DFT results

At the harmonic transition-state theory on optB88-vdW//rev-vdW-DF2 level, the reaction Cu(P(CH3)3)(acac)* → Cu(P(CH3)3)* + acac* on Al-terminated θ-CuAl2(001) precovered with 5.5 CH3 per nm² (1.83 nm² cell, acac: acetylacetonate) (remark: the same calculation in rev-vdW-DF2 missed its lab check on clean surfaces' barriers; the surface itself rearranges; the layer rearranges into a higher form than its reference, and a lower one may exist; it may split as it lands; only an estimate, as no saddle converged; may be too fast, as any rise to the separated fragments isn't counted) shows a log10 of the forward rate constant in s⁻¹ (200 °C) of 11.9, a log10 of the forward rate constant in s⁻¹ (300 °C) of 12.0 and a log10 of the forward rate constant in s⁻¹ (400 °C) of 12.1.
According to harmonic transition-state theory on RPBE//rev-vdW-DF2, the IrO(CH2CHCH2)* fragmentation step giving IrO* + CH2CHCH2* on an Ir(100) slab (remark: DFT didn't follow the whole path) has a log10 of the forward rate constant in s⁻¹ (200 °C) of 0.2, a log10 of the forward rate constant in s⁻¹ (300 °C) of 2.3, a log10 of the forward rate constant in s⁻¹ (400 °C) of 3.8 and a log10 of the backward rate constant in s⁻¹ (300 °C, per site at unit coverages) of -8.1.
At the harmonic transition-state theory on rev-vdW-DF2 level, CH3OH* dissociation to CH2OH* + H* on O/Ru(10-15) with 8.9 O atoms/nm² (1.35 nm² surface supercell) (remark: this method missed its lab check on clean surfaces' barriers; the layer rearranges into a higher form than its reference, and a lower one may exist; the search may have missed a lower arrangement of the layer) shows a log10 of the forward rate constant in s⁻¹ (200 °C) of 3.2, a log10 of the forward rate constant in s⁻¹ (300 °C) of 4.7, a log10 of the forward rate constant in s⁻¹ (400 °C) of 5.8 and a log10 of the backward rate constant in s⁻¹ (300 °C, per site at unit coverages) of 9.3.
At the harmonic transition-state theory on r²SCAN+rVV10//rev-vdW-DF2 level, CF2O(ads) → CFO(ads) + F(ads) on the Rh(100) surface (remark: the same calculation in rev-vdW-DF2 missed its lab check on barriers) shows a log10 of the forward rate constant in s⁻¹ (200 °C) of 11.8, a log10 of the forward rate constant in s⁻¹ (300 °C) of 12.0, a log10 of the forward rate constant in s⁻¹ (400 °C) of 12.2, a log10 of the backward rate constant in s⁻¹ (300 °C, per site at unit coverages) of 2.7 and a log10 of the reaction probability per collision from the gas (300 °C) of 0.0.
According to harmonic transition-state theory on r²SCAN+rVV10//rev-vdW-DF2, cyclo[C(CC)CCHCHCH]* + * → cyclo[C(CC)CCCHCH]* + H* on RuAl(110) (Al/Ru-terminated) (remark: the same calculation in rev-vdW-DF2 missed its lab check on barriers; the slab's lower magnetic state isn't used) has a log10 of the forward rate constant in s⁻¹ (200 °C) of 5.3, a log10 of the forward rate constant in s⁻¹ (300 °C) of 6.7, a log10 of the forward rate constant in s⁻¹ (400 °C) of 7.7 and a log10 of the backward rate constant in s⁻¹ (300 °C, per site at unit coverages) of 4.7.
At the harmonic transition-state theory on r²SCAN+rVV10//rev-vdW-DF2 level, the reaction BH3* → BH2* + H* on Mo(321) precovered with 1.8 acac per nm² (1.67 nm² cell, acac: acetylacetonate) (remark: the same calculation in rev-vdW-DF2 missed its lab check on clean surfaces' barriers; the layer has a lower arrangement that the search missed) shows a log10 of the forward rate constant in s⁻¹ (200 °C) of 13.0, a log10 of the forward rate constant in s⁻¹ (300 °C) of 13.1, a log10 of the forward rate constant in s⁻¹ (400 °C) of 13.1 and a log10 of the backward rate constant in s⁻¹ (300 °C, per site at unit coverages) of 5.4.
According to harmonic transition-state theory on rev-vdW-DF2, the reaction Ni(CH2CHCH2)(Cp)* → Ni(CH2CHCH)(Cp)* + H* on Al/Ni-terminated NiAl(110) precovered with 22.4 Ni per nm² (0.94 nm² surface supercell) (remark: this method missed its lab check on clean surfaces' barriers; the surface itself rearranges; the program warned about an electronic state; an adsorbate's ring lies on the surface, and has nearly left its metal; an adsorbed state may be short-lived; the layer rearranges into a higher form than its reference, and a lower one may exist; only an estimate, as no saddle converged; may be too fast, as any rise to the separated fragments isn't counted) has a log10 of the forward rate constant in s⁻¹ (200 °C) of 8.3, a log10 of the forward rate constant in s⁻¹ (300 °C) of 9.1 and a log10 of the forward rate constant in s⁻¹ (400 °C) of 9.6.
At the harmonic transition-state theory on r²SCAN+rVV10//rev-vdW-DF2 level, the reaction Ti(Cp)* + H* → Ti* + CpH* on Si/Ti-terminated C54-TiSi2(131) (axes a < b < c) (remark: the same calculation in rev-vdW-DF2 missed its lab check on barriers; only an estimate, as no saddle converged) shows a log10 of the forward rate constant in s⁻¹ (200 °C, per site at unit coverages) of -16.7, a log10 of the forward rate constant in s⁻¹ (300 °C, per site at unit coverages) of -11.4, a log10 of the forward rate constant in s⁻¹ (400 °C, per site at unit coverages) of -7.7 and a log10 of the backward rate constant in s⁻¹ (300 °C, per site at unit coverages) of 5.1.
According to harmonic transition-state theory on rev-vdW-DF2, SiH3Cl* dissociating to SiH2Cl* + H* on Ni/Si-terminated NiSi(111) at 1.9 acac/nm² (1.54 nm² cell, acac: acetylacetonate) (remark: this method missed its lab check on clean surfaces' barriers; getting through the layer probably has a higher barrier) has a log10 of the forward rate constant in s⁻¹ (200 °C) of 11.9, a log10 of the forward rate constant in s⁻¹ (300 °C) of 12.0, a log10 of the forward rate constant in s⁻¹ (400 °C) of 12.0, a log10 of the backward rate constant in s⁻¹ (300 °C, per site at unit coverages) of 4.8 and a log10 of the reaction probability per collision from the gas (300 °C, if the layer doesn't block it) of -0.2.